crystal, symmetry, theory, result
Co₂AlSi, P2₁, LDA, magnetization M 0.07 μB/atom
In₃BNP₃, Cm, r²SCAN, orientationally averaged effective hole mass (harmonic average) 0.268 m_0; Voigt–Reuss–Hill shear modulus 50.30 GPa; VRH Young's modulus 128.4 GPa; Poisson's ratio νH in the Hill approximation 0.276; vL (polycrystal) 5.648 km/s; aggregate shear-wave velocity VS 3.140 km/s